Simulation summary

Within PBE, TiTaS2(100) surface [Imm2] (4.9 Å film) is found to have a work function of 3.96 eV.
sodium hexafluorocobaltate(III) (Na3CoF6) [Fm-3m] was studied in PBEsol, where its density equals 3.028 g/cm³, its mean distance to the nearest neighbour equals 2.117 Å, its lattice constant a equals 8.096 Å and its mean distance from Na to its 6 nearest neighbours equals 2.626 Å.
Cu substituting for Au (5-fold site) in ThAu2Al2 [Cmme] (1 in 12) was studied in r²SCAN, where its lattice constant a equals 6.194 Å, its lattice constant b equals 6.204 Å, its lattice constant c equals 10.37 Å, its mean distance from the doped site to its 5 nearest neighbours equals 2.463 Å and its change in volume per atom equals -0.942 %.
Hg3SeTe2(11-20) surface [P3m1] (4.5 Å film) was studied in PBEsol, where its electron affinity equals 3.90 eV.
ordered CdTe0.75Se0.25 [P-43m] was studied in MACE-MPA-0 (machine-learned potential), where its bulk modulus equals 34 GPa.
The (100) surface of YRh2Si2 [I4/mmm] (4.0 Å film) was studied in LDA (remark: doubtful: it includes the strain energy of another functional's geometry), where its surface energy equals 2.30 J/m².
A sheet of ordered SnSe0.25S0.75 [Pm] (1 layer) was studied in r²SCAN, where its mean electron effective mass equals 0.20 electron masses.
TiTaNbC3 [I4mm] was studied in PBEsol, where its volume equals 10.7 Å³ per atom.
ordered Ga0.5Al0.5N(11-20) surface [P3m1] (6.3 Å film) was studied in PBEsol+D3, where its electron affinity equals 3.54 eV.
A neutral P interstitial in In6AlPAs6 [P1] (28-atom cell) was studied in r²SCAN, where its calculated widest gap near the Fermi level equals 0.462 eV and its calculated gap between filled and empty levels equals 0.462 eV.
Within PBEsol, MoSi2-type FeAl2(100) surface [I4/mmm] (4.5 Å film) (remark: doubtful) is found to have a surface energy of 2.77 J/m².
beta-ruthenium tetraphosphide(001) surface [P-1] (18.8 Å film) was studied in HSE06@PBE, where its electron affinity equals 4.35 eV.